DFT results

L12 CoPd3, (2 2 1)-oriented surface by r²SCAN => vacuum work function 4.71 eV
Ti2ZnO [Cmcm], (010) surface by r²SCAN => vacuum work function 3.26 eV
Sc2CuSe [Cmcm], (0 1 0)-oriented surface by r²SCAN => vacuum work function 3.58 eV
Ta4W2Mo3 [P-3m1], (11-20)-oriented surface by r²SCAN => vacuum work function 4.71 eV
Heusler Ni2NbGa, (1 1 1)-oriented surface, treated as non-magnetic by r2SCAN+rVV10 => vacuum work function 4.90 eV
ScCoGa5 [P4/mmm], (1 0 2)-oriented surface, treated as non-magnetic by r²SCAN => vacuum work function 4.36 eV
HfZr4O [C2/c], (331) surface by r2SCAN+rVV10 => vacuum work function 3.19 eV
Ta3Re [Fm-3m], (3 3 1)-oriented surface by r²SCAN => vacuum work function 4.27 eV